DFT results

Crystal  Space group  System  Theory  Result  expt.
ZrNi5  P6/mmm  -  DFT-r2SCAN  r.m.s. velocity on the Fermi surface 3.13 10⁵ m/s; plasma energy along the a direction 3.86 eV; plasma frequency ωp along b 3.86 eV; ωp (E ∥ c) 4.61 eV  -
double perovskite strontium aluminum tantalate  Fm-3m, no. 225  -  DFT-PBEsol  net magnetization 0.0 μB per atom  -
niobium dioxide  P21/c, no. 14  -  DFT-r2SCAN  density 5.89 g/cm^3; energy above the convex hull of competing phases 10 meV atom⁻¹; atomisation energy per atom 6.82 eV atom⁻¹  NbO2 (I41/a): density 5.9 g/cm³ (X-ray); NbO2 (tetragonal, I41/a): cohesive energy 6.9272 eV per atom (0 K)
Be2TeSe  Pna21, no. 33  -  DFT-HSE06  calculated min. direct gap 3.44 eV; density 4.76 g/cm^3; energy above the convex hull of competing phases 30 meV atom⁻¹  -
LuNi2Al3  P6/mmm, no. 191  -  DFT-r2SCAN  calculated VBM–CBM gap 0.0 eV  -
Li2HgAl2S5  C2, no. 5  (10-1) face  DFT-r2SCAN  specific surface energy 0.6 J m-2  -
ZrCrSi  P4/nmm, no. 129  (111) face  DFT-r2SCAN  E_vac − EF 4.4 eV  -
MnAs4O7  P1  -  r2SCAN+U  mean atomic volume 16 Å3/atom  -
Sb2Si2O7  C2/m  -  DFT-HSE06  calculated VBM–CBM gap 3.3 eV  -
CaHf3O7  Cmcm  -  DFT-HSE06  calculated min. direct gap 5.56 eV; calculated E_gap with SO coupling 5.51 eV; density 8.38 g/cm^3; energy above the convex hull of competing phases 48 meV atom⁻¹  -
La2NiSi  P21/m, no. 11  -  DFT-r2SCAN  mean atomic volume 24 Å3/atom  -
schafarzikite-type zinc antimonite  -  -  DFT-r2SCAN  average electron effective mass 1.40 m_0  -
Ba2Sc7Hf2In3C3O2  P4mm, no. 99  -  DFT-r2SCAN  heat of formation -1.2 eV atom⁻¹  -
Ca2NiV2O9  P21/m, no. 11  -  r2SCAN+U  calculated VBM–CBM gap 0.8 eV  -
ZrSnTe  P4/nmm, no. 129  -  DFT-r2SCAN  heat of formation -0.8 eV atom⁻¹  -
TlAl3P4S16  P-4, no. 81  -  HSE06+D3  calculated VBM–CBM gap 2.7 eV  -